{"compound": "TiSi", "space_group": "Pnma", "system": "N at a vacancy trap on the Ti sublattice, N coordinated by 2 Si and 3 Ti", "method": "r2SCAN", "remark": "not checked against measurements", "binding energy of interstitial nitrogen to the vacancy excluding ZPE (positive for attraction) [eV]": 0.68, "E_bind(N_i–vacancy) incl. ZPE (attraction positive) [eV]": 0.67}
{"compound": "OsAl", "space_group": "Pm-3m", "system": "N at a vacancy trap on the Al sublattice, N coordinated by 2 Al and 3 Os, one Os displaced from its lattice site onto the Al sublattice", "method": "RPBE on rescaled r²SCAN geometries", "remark": "not checked against measurements; the lone vacancy reconstructs, with one Os atom moved from its own site to a site of Al", "binding energy of interstitial nitrogen to the vacancy excluding ZPE (positive for attraction) [eV]": 0.80, "Eb(N–vacancy) for interstitial N (positive = bound, incl. r²SCAN ZPE) [eV]": 0.80}
{"compound": "RuAl", "space_group": "Pm-3m", "system": "N trapped at a vacancy of Al, N next to 1 Al and 4 Ru, one Ru atom moved from its own site to a site of Al", "method": "RPBE on rescaled r²SCAN geometries", "remark": "not checked against measurements; the lone vacancy reconstructs, with one Ru atom moved from its own site to a site of Al", "binding energy of interstitial nitrogen to the vacancy excluding ZPE (positive for attraction) [eV]": 0.61, "Eb(N–vacancy) for interstitial N (positive = bound, incl. r²SCAN ZPE) [eV]": 0.60}